calcium dichloride, freestanding sheet / DFT-PBE / electron affinity 2.53 eV
ordered Sb2Se1.5Te1.5, freestanding sheet, +1.5% in-plane biaxial strain / DFT-PBE / electron affinity 5.00 eV
ordered InTe0.25Se0.25S0.5, freestanding sheet / BLYP (remark: doubtful) / electron affinity 4.91 eV
Sb2SeTe2, freestanding sheet, uniaxially strained by +1.5% along a shortest lattice vector, transverse dimensions unchanged / r2SCAN+D3(BJ) (remark: doubtful) / electron affinity 4.27 eV